Computed values

Q: What does HSE12s give for hexagonal Ba2AgHg3Ga6 (space group P-6m2, #187)?
A: The calculated bandgap is 0.00 eV.

In experiments on bulk Ag2CdGeS4 (orthorhombic), the band gap is 2.32 eV.
Q: What does DFT (PBEsol) give for the (100) tetragonal Ag2CdGeS4 surface (space group I-42m, #121) (5.6 Å thick)?
A: The calculated bandgap is 1.27 eV.